1. HP3-SiS2: an optimally tuned hybrid calculated band gap 4.94 eV
2. rhombohedral Mg2 S1 Se1 (R-3m), temperature: 300, mass of: Se, mass: 32.1: Boltzmann equation in PET-MAD, on a structure that the potential relaxed and DFT didn't, with Se's mass set to 32.1 mean lattice thermal conductivity at 300 K by the Boltzmann equation in a learned potential, with one element's mass changed 7.90 W/(m K), lattice thermal conductivity in its best direction at 300 K by the Boltzmann equation in a learned potential, with one element's mass changed 8.72 W/(m K), lattice thermal conductivity in its worst direction at 300 K by the Boltzmann equation in a learned potential, with one element's mass changed 7.48 W/(m K), ratio of the best direction's lattice thermal conductivity to the worst's at 300 K by the Boltzmann equation in a learned potential, with one element's mass changed 1.16, mean lattice thermal conductivity with one isotope of each element at 300 K by the Boltzmann equation in a learned potential, with one element's mass changed 8.16 W/(m K), mean width of the phonons, as a share of their frequency, at 300 K by the Boltzmann equation in a learned potential, with one element's mass changed 1.89 %
3. cubic Bi1 Na1 Se1 Te1 (F-43m): HSE06 hybrid DFT calculated band gap 1.83 eV
4. trigonal Hf2 O1 (P-3m1), (0001)-oriented surface: DFT (PBEsol) work function 4.16 eV
5. rhombohedral Cu6 K1 Na1 S4 (R-3m): r²SCAN+rVV10 volume 21.6 Å³/atom
6. trigonal F6 Mg1 Na1 Y1 (P3): r2SCAN meta-GGA shear modulus 45 GPa, Young's modulus 116 GPa
7. ZrSi2 (P42/nmc), (101) surface: r2SCAN meta-GGA work function 4.50 eV; vs experiment: ZrSi2 (Cmcm): work function = 3.9 eV
8. orthorhombic Mg1 Ni1 O6 Pd2 (Cmmm): Meep, on r²SCAN+U with the gap of HSE06 wire-grid extinction ratio at 365 nm 28.8 dB, wire-grid transmittance at 365 nm 65 %